Calculated properties

Q: What does r2SCAN+rVV10//rev-vdW-DF2 give for the reaction NH<sub>3</sub>* + F* → NH<sub>2</sub>* + HF* on Mo(110) precovered with 10.7 F per nm² (surface cell area 1.12 nm²) (remark: the same calculation in rev-vdW-DF2 missed its lab check on clean surfaces' barriers; the layer has a lower arrangement that the search missed; the layer rearranges into a higher form than its reference, and a lower one may exist)?
A: The transition-state destabilization relative to the clean surface, both energies referenced to the gas (positive = less stable) is 0.15 eV.

Q: What does optB88-vdW//rev-vdW-DF2 give for H<sub>2</sub>(ad) → 2 H(ad) on Rh(111) (EtCp precoverage: 2.5 nm⁻²) (surface cell area 1.57 nm²) (remark: the same calculation in rev-vdW-DF2 missed its lab check on clean surfaces' barriers; it binds differently on the clean surface; the clean surface's cell may differ in width)?
A: The transition-state destabilization relative to the clean surface, both energies referenced to the gas (positive = less stable) is 0.41 eV.

Q: What does RPBE//rev-vdW-DF2 give for the reaction RuCp2* → Ru(Cp)* + (Cp)* on Ru(0001) precovered with 7.5 NH per nm² (surface cell area 1.59 nm²) (remark: the barrier may be too high, as the path starts above the reactants' lowest state; DFT didn't follow the whole path; it binds differently on the clean surface; the clean surface's value is doubtful)?
A: The transition-state destabilization relative to the clean surface, both energies referenced to the gas (positive = less stable) is 1.43 eV.

Q: What does RPBE//rev-vdW-DF2 give for the reaction Ir(MeCp)(cod)* → Ir(cyclo[C(CH2)CHCHCHCH])(cod)* + H* on Ir(111) precovered with 1.2 (MeCp) per nm² (1.61 nm² cell, cod: 1,5-cyclooctadiene) (remark: it binds differently on the clean surface)?
A: The transition-state destabilization relative to the clean surface, both energies referenced to the gas (positive = less stable) is 0.55 eV.

Q: What does r2SCAN+rVV10//rev-vdW-DF2 give for the reaction Ni(iPr-dad)2* → Ni(CH3CH(CH3)NCHCHNC(CH3)CH3)(iPr-dad)* + H* on Al/Ni-terminated NiAl(110) precovered with 12.2 Al per nm² (1.64 nm² cell, iPr-dad: 1,4-diisopropyl-1,4-diazabutadiene) (remark: the same calculation in rev-vdW-DF2 missed its lab check on clean surfaces' barriers; it binds differently on the clean surface)?
A: The transition-state destabilization relative to the clean surface, both energies referenced to the gas (positive = less stable) is 0.06 eV.

Task: estimate the RPBE//rev-vdW-DF2 result for Al(CH<sub>3</sub>)<sub>2</sub>Cl* → Al(CH<sub>3</sub>)<sub>2</sub>* + Cl* on Al-terminated θ-CuAl<sub>2</sub>(001) with 10.9 N/nm² preadsorbed (surface cell area 1.46 nm²) (remark: the surface itself rearranges; may include a further rebuilding of the surface; it binds differently on the clean surface).
Answer: transition-state destabilization relative to the clean surface, both energies referenced to the gas (positive = less stable) -0.25 eV

Task: estimate the r2SCAN+rVV10//rev-vdW-DF2 result for the reaction SiCl* + H* → HCl* + Si* on Si-terminated tetragonal MoSi2(112) precovered with 14.5 O per nm² (surface cell area 1.24 nm²) (remark: the same calculation in rev-vdW-DF2 missed its lab check on clean surfaces' barriers; the layer has a lower arrangement that the search missed; the barrier may be too high, as the path starts above the reactants' lowest state; the surface itself rearranges; the layer rearranges into a higher form than its reference, and a lower one may exist; may include a further rebuilding of the surface).
Answer: transition-state destabilization relative to the clean surface, both energies referenced to the gas (positive = less stable) 2.41 eV